rutile WO₂ [P4₂/mnm], +1.6% biaxial strain in the (001) plane / GGA-PBE / mean density of states in a window of roughly ±0.2 eV centred on EF 0.295 states/eV per atom / total energy per atom referenced to zero strain 11.68 meV atom⁻¹ / half-trace of the in-plane stress tensor (compression negative) 10.13 GPa
GdLaPd4 [F-43m] / GGA-PBEsol (remark: doubtful) / mean density of states in a window of roughly ±0.2 eV centred on EF 0.459 states/eV per atom / near-EF spin polarization -28.66 %
rhombohedral Si₅CGe₄ [R3m] / GGA-PBEsol / mean density of states in a window of roughly ±0.2 eV centred on EF 0.086 states/eV per atom
Ta [Fm-3m] / PW91 / mean density of states in a window of roughly ±0.2 eV centred on EF 1.205 states/eV per atom / average band velocity magnitude at EF 5.703 10⁵ m/s
ZrTi2N3 [P-3m1], +1.5% uniaxial strain along [0001] / LAK / mean density of states in a window of roughly ±0.2 eV centred on EF 0.369 states/eV per atom
tetragonal Hf₂TiC₂N [I4mm] / GGA-PBE / mean density of states in a window of roughly ±0.2 eV centred on EF 0.233 states/eV per atom / direction-averaged Drude plasma frequency 5.205 eV / unscreened plasma energy in the basal plane 5.321 eV / ħω_p,c 4.965 eV / bulk resistivity × MFP, directional mean 13.45 10⁻¹⁶ Ω m² / in-plane ρλ product 13.17 10⁻¹⁶ Ω m²
CuGe3Te4 [Cmmm], +1.6% uniaxial strain along [001], other dimensions held / GGA-PBE / mean density of states in a window of roughly ±0.2 eV centred on EF 0.449 states/eV per atom / total energy per atom referenced to zero strain 1.744 meV atom⁻¹ / uniaxial tensile stress (negative in compression) 1.443 GPa
monoclinic ZrNb₂MoN₄ [Cm], +3% biaxial strain in the (100) plane / RPBE / mean density of states in a window of roughly ±0.2 eV centred on EF 0.295 states/eV per atom
CoIr2RuSi4 [Pm], at 6 GPa / r²SCAN / mean density of states in a window of roughly ±0.2 eV centred on EF 0.184 states/eV per atom / near-EF spin polarization -15.82 % / max. atomic spin moment ms 0.596 μ_B
hcp Sc / WC / mean density of states in a window of roughly ±0.2 eV centred on EF 1.914 states/eV per atom / average band velocity magnitude at EF 2.448 10⁵ m/s
HfWTi3C5 [R3m], -1% biaxial strain in the (0001) plane / GGA-PBEsol / mean density of states in a window of roughly ±0.2 eV centred on EF 0.218 states/eV per atom / total energy per atom referenced to zero strain 3.947 meV atom⁻¹ / half-trace of the in-plane stress tensor (compression negative) -6.180 GPa
TiCr3O6 [R3] / r²SCAN / mean density of states in a window of roughly ±0.2 eV centred on EF 0.447 states/eV per atom / near-EF spin polarization 84.75 % / max. atomic spin moment ms 2.585 μ_B